Fe4PdPtB4 [P4/m] (spins alternating (001) planes) was studied in LDA, where its density of states N(E) averaged over approximately EF ± 0.4 eV equals 0.962 states/eV per atom and its maximum site-projected spin moment equals 1.607 μ_B.